First-principles data

Q: What does r²SCAN give for an O atom (bonded to 2 In and 1 Zn at 1.95 to 2.09 Å) in melt-quenched amorphous InGaZnO4 (quench rate 3 K/ps) (non-defective cell, melt-quench realization 2) (remark: such values missed their lab check; a learned potential made the glass)?
A: The nuclear quadrupole coupling constant C_Q of ¹⁷O is 4.86 MHz and the η (EFG) is 0.53.